DFT results

DFT-r2SCAN predicts that Zn replacing Li (site 2 of 2) in YLi2CsBr6 (space group P1, triclinic) (1 in 6) has a substitutional energy of 3.45 eV.

DFT-HSE06 gives La3NTeSe (space group P21/m, monoclinic) (remark: doubtful: it includes the strain energy of another functional's geometry) a formation energy from the elements of -1.78 eV/atom.

DFT (LDA) gives Bi replacing Sn (next to 2 Ge and 2 Sn) in ordered Si0.5Ge0.25Sn0.25 (space group Pmm2, orthorhombic) (1 in 8) an average DOS within approximately ±0.4 eV of the Fermi level of 0.199 states/eV per atom.

DFT-PBEsol gives the NiCoFe (001) surface (space group Pnma, orthorhombic) (7.4 Å film) an average nearest-neighbour interatomic distance of 2.363 Å, a distance between the top and bottom atomic planes of the slab of 5.961 Å and a smallest interatomic separation of 2.339 Å.

MS0 predicts that the In2Mg7 (11-20) surface (space group P-31m, trigonal) (11.0 Å film) (remark: doubtful) has an average DOS within approximately ±0.2 eV of the Fermi level of 0.440 states/eV per atom.

vdW-DF3-opt2 gives the Zr2O (001) surface (space group P42/mnm, tetragonal) (4.9 Å film) an E_vac − E_F of 3.57 eV.

WC gives Al3MnY (space group Pm-3m, cubic) an average DOS within approximately ±0.4 eV of the Fermi level of 0.389 states/eV per atom.

DFT-PBEsol gives a (10-10) film of Nb2RuAl3 (about 13 Å thick (on the ordered crystal's own axes), with Ti for the outermost Al) an E_vac − E_F of 3.95 eV.